DFT results

reaction Al(CH3CH(CH3)O)(N(CH3)2)2* → Al(N(CH3)2)2* + CH3CH(CH3)O* on Al-terminated Al3Ti(110)
functional: harmonic transition-state theory on RPBE//rev-vdW-DF2
log10 of the forward rate constant in s⁻¹ at 200 °C: 7.3
log10 of the forward rate constant in s⁻¹ at 300 °C: 8.3
log10 of the forward rate constant in s⁻¹ at 400 °C: 9.1
log10 kb (s⁻¹ per site, unit coverages) at 300 °C: 4.0
common logarithm of the reaction probability per molecule striking the surface from the gas at 300 °C: -4.3

amorphous In-Ga-Zn-O (In:Ga:Zn = 1:1:2), O atom (bonded to 1 In, 1 Ga and 1 Zn; 2.62 Å from the defect) at interstitial H (charge +1; as a hydroxyl; nearest metals In at 2.5 Å, Zn at 2.5 Å, Zn at 2.5 Å, Ga at 2.9 Å and In at 3.2 Å)
functional: r2SCAN
remark: not checked against measurements; a learned potential made the glass; without the cell's charged background, about 0.2 eV higher per unit of positive charge; with the core hole its sign may differ
initial-state O 1s core-level shift (CLS) from the mean O binding energy in the defect-free film: -0.10 eV
initial-state O 1s core-level binding energy shift relative to the same atom in the defect-free structure: -0.03 eV

reaction AlH* → Al* + H* on the Al/Rh-terminated RhAl(110) surface
functional: harmonic transition-state theory on RPBE//rev-vdW-DF2
log10 of the forward rate constant in s⁻¹ at 200 °C: 8.3
log10 of the forward rate constant in s⁻¹ at 300 °C: 9.2
log10 of the forward rate constant in s⁻¹ at 400 °C: 9.8
log10 kb (s⁻¹ per site, unit coverages) at 300 °C: 10.4

clean GaSb(110) surface, reaction Bi (adatom) + Sb (top layer) → Bi (top layer) + Sb (adatom) (an adatom's exchange into the top layer), 1.58 nm² cell
functional: r2SCAN+rVV10
zero-point energy correction to the activation energy: -0.01 eV
zero-point correction to ΔE_rxn: -0.01 eV

PhSH adsorbed on amorphous Si3N4 with 4.3 NH2 and 4.3 NH per nm², coverage 0.86 per nm², intact
functional: r2SCAN+rVV10
remark: one small patch, and a learned potential made the glass; the surface is metastable, as it has a lower form
adsorbate charge state from Bader charge analysis (net charge, electron gain negative): -0.07 e
E_vac(after adsorption) − E_vac(before adsorption): 0.29 eV

NH2/OH/NH-terminated a-Si2N2O (1.7, 3.4 and 3.4 groups/nm², respectively), etch step (*NH)2(*O)Si(OH) + HF(g) + HF(g) → (*NH)(*O)SiF(OH) + *NH2 + HF(g) (HF breaking the Si-N back bond, with a second HF as the proton's relay), at the Si that starts bonded to O at 1.62, O at 1.66, N at 1.70 and N at 1.73 Å, whose 1.73 Å bond breaks, 1.18 nm² cell
functional: r2SCAN+rVV10
remark: its edge-sharing tetrahedra may be unusually reactive; one patch of a glass that a learned potential made; one site of one small amorphous model; the surface is metastable, as it has a lower form
slab HOMO energy vs. vacuum after reaction, with any gas-phase product removed: -5.31 eV
E_LUMO of the reacted slab (E_vac = 0, any gas product removed): -0.89 eV
Δμ per cell along the outward normal (final minus initial surface, any gaseous product removed): 0.18 e Å

gas-phase dissociative ionization e⁻ + AcOtBu → tBu⁺ + OAc + 2 e⁻, parent molecule: tert-butyl acetate
functional: PBE0-D3(BJ)//ωB97X-D3(BJ)
thermodynamic threshold energy at 0 K: 10.18 eV

bare TiN(100), HfCl4 adsorbed on a full inhibitor layer of butylphosphonic acid (bound by BuPO3H2 → PC4H10O3* + ½ H2; 5.6 per nm²), 1.78 nm² cell, gas at 10 Pa
functional: transition-state theory on r2SCAN+rVV10
remark: not checked against measurements; its electronic state is in doubt; with estimated vibrations
lg θeq for molecular adsorption at 250 °C, with no reactions considered: -10.3

potassium–thallium neutral-atom pair in isolation, lowest electronic state found, classical scattering by the repulsive part of the potential, K striking Tl at rest, by laboratory energy
functional: scalar-relativistic r2SCAN
remark: not checked against measurements
nuclear contribution to the stopping cross section at 119 eV: 155 eV Å²
nuclear contribution to the stopping cross section at 357 eV: 281 eV Å²
nuclear contribution to the stopping cross section at 1191 eV: 505 eV Å²
nuclear contribution to the stopping cross section at 3574 eV: 784 eV Å²

amorphous Al2O3 with 7.2 OH groups/nm², surface O atom (bonded to H and Al, and to W of the adsorbate; level with the adsorbate-free surface's top heavy atom) beside intact adsorbed WOCl4, coverage 0.90 per nm²
functional: r2SCAN ΔSCF on r2SCAN+rVV10 geometries
remark: its lab check passed, but had no case like this; one small patch, and a learned potential made the glass; the surface is metastable, as it has a lower form; a bond of the surface opens
O 1s core-electron binding energy (CEBE) from the adsorbate-free substrate's vacuum level on a scale anchored to one measured line: 537.22 eV
oxygen 1s core-electron binding energy shift (ΔCEBE) from the same level in the substrate: 1.19 eV
O 1s XPS shift due to initial-state effects, measured from the substrate's own peak: 0.75 eV
relaxation contribution to the O 1s chemical shift with respect to the substrate peak: 0.44 eV

amorphous In-Ga-Zn oxide (In:Ga:Zn = 1:1:4), In atom (bonded to 5 O at 2.02 to 2.26 Å), defect-free, quenched sample 2
functional: r2SCAN with semicore states
remark: such values missed their lab check, which had only other elements; a learned potential made the glass
C_Q (e²qQ/h) of ¹¹⁵In: -167 MHz

InGaZnO4 in the amorphous phase, Ga atom (bonded to 4 O and 1 H; to 4 O without the defect; 2.14 Å from the defect) at interstitial H (charge -1; as H on metal; nearest metals In at 1.9 Å, Zn at 2.1 Å, Ga at 2.1 Å, Zn at 2.3 Å and In at 3.1 Å)
functional: r2SCAN
remark: such values missed their lab check; a learned potential made the glass; usually not the lowest form at this charge
nuclear quadrupole coupling constant C_Q of ⁷¹Ga: 18.4 MHz
asymmetry parameter of the nuclear quadrupole interaction: 0.52

cubic copper (Fm-3m), freestanding 2.28 nm thick membrane with (110) surface orientation, made, 18 atomic layers, 300 K, current along [001]
functional: RPBE on rescaled r2SCAN geometries
remark: not checked against measurements
width-normalized ballistic conductance at ΔEF = -0.2 eV: 27.4 G₀/nm
width-normalized ballistic conductance at ΔEF = -0.1 eV: 27.7 G₀/nm
width-normalized ballistic conductance at ΔEF = +0.1 eV: 27.6 G₀/nm
width-normalized ballistic conductance at ΔEF = +0.2 eV: 27.3 G₀/nm

SiOCH, modeled as methylated amorphous SiO2 with 2.8 Si-CH3 and 1.4 OH per nm², reaction Ru(tmm)(CO)3 → Ru(tmm)(CO)2* + CO (Ru(tmm)(CO)3 = tricarbonyl(trimethylenemethane)ruthenium), 1.45 nm² cell
functional: r2SCAN+rVV10
remark: not checked against measurements; one patch of a glass that a learned potential made; the slab may have a lower form
reaction energy with the products still adsorbed, referenced to the separated reactants: 0.80 eV
energy of the separated products relative to the separated reactants: 1.17 eV
product desorption energy: 0.38 eV

(2×1)-reconstructed Si(100) surface with each dimer atom capped by a single H, etch step (*Si)2(*SiH)CH + HCl(g) → (*Si)2CH2 + *SiHCl (HCl breaking the C-Si dimer bond; C in place of the reacting Si atom), 1.18 nm² cell
functional: r2SCAN+rVV10
remark: its k-points omit Γ, so the gap may be too wide
energy of the highest occupied state of the initial slab, referenced to vacuum: -5.20 eV
LUMO level of the slab before the etch step (E_vac = 0): -3.55 eV

gas-phase reaction e + N2H → N2 + H⁺ + 2e, parent molecule: diazenyl radical
functional: CCSD(T)//ωB97X-D3(BJ)
remark: not checked against measurements; the neutral has a lower form
thermodynamic threshold energy at 0 K: 13.20 eV

a C vacancy near the interface of SiO2 on the polar faces of 4H-SiC, 6.4 Å into the 4H-SiC from interface 1, the Si face, (0001), of 4H-SiC against SiO2, at a site bonded to 4 Si, Fermi level at the VBM of 4H-SiC, against graphite
functional: HISS
remark: one site in one model; not checked against measurements
E_f (q = +2): 1.40 eV
E_f (q = +1): 3.31 eV
E_f (q = 0): 5.28 eV
E_f (q = -1): 8.40 eV
E_f (q = -2): 11.58 eV

amorphous In-Ga oxide (In:Ga = 3:1), Ga atom (bonded to 4 O; 3.74 Å from the defect) at an O vacancy (charge +2; the missing O was bonded to 4 In; nearest metals In at 2.3 Å, In at 2.3 Å, In at 2.5 Å, In at 3.0 Å and In at 3.2 Å)
functional: LAK on r2SCAN geometries
remark: such values missed their lab check; a learned potential made the glass; includes a lasting rearrangement of the glass
nuclear quadrupole coupling constant C_Q of ⁷¹Ga: 13.0 MHz

Cl atom transfer from adsorbed SiCl3CH3 to the Si-terminated (112) surface of tetragonal WSi2, leaving SiCl2CH3*
functional: r2SCAN+rVV10//rev-vdW-DF2
remark: the same calculation in rev-vdW-DF2 missed its lab check
forward activation barrier from the adsorbed reactant: 0.79 eV
energy of the activated complex relative to the reactant in the gas phase: 0.33 eV

the gas-phase reaction Mo(CO)5(PH3) → Mo(CO)5 + PH3
functional: PBE0-D3(BJ)
Mo-P bond length to the leaving ligand in the reactant: 2.482 Å
overall Wiberg-Mayer bond order between the leaving ligand and the rest of the complex: 0.48
relaxed force constant of the bond that breaks: 124 N/m
sum of Bader atomic charges over the leaving ligand in the reactant: 0.08 e
unrelaxed electronic dissociation energy: 163 kJ mol⁻¹

diamond (Fd-3m) with B on 1.56% of the C sites (2.8×10²¹ cm⁻³), periodic array of neutral dopants, at the undoped r2SCAN lattice
functional: r2SCAN
remark: not checked against measurements
SOC-induced change in E_VBM − EF (undoped host, rigid-band approximation, same hole concentration): 0.004 eV

RhP3 (Im-3)
functional: r2SCAN
unit-cell parameter a: 8.027 Å
experimental value: a = 7.995 Å (skutterudite, 298 K)

cubic YMgCu4 (F-43m), averaged over orientations, single crystal with fully diffuse surfaces
functional: RPBE + a Boltzmann size-effect model
remark: not checked against measurements; its bulk resistivity comes from a calculation that missed its lab check
square-wire resistivity at 295 K and 5 nm linewidth: 40.9 micro-ohm cm
square-wire resistivity at 295 K and 10 nm linewidth: 27.0 micro-ohm cm
square-wire resistivity at 295 K and 20 nm linewidth: 20.0 micro-ohm cm
square-wire resistivity at 295 K and 50 nm linewidth: 16.0 micro-ohm cm

solid C3H9Cl3N2Si (SMILES CN(C)N(C)[Si](Cl)(Cl)Cl), molecular crystal, space group P21/c, 4 formula units per primitive cell
functional: rev-vdW-DF2
remark: this method missed its lab check on differences between like compounds
ZPE correction to the sublimation energy: -2.6 kJ mol⁻¹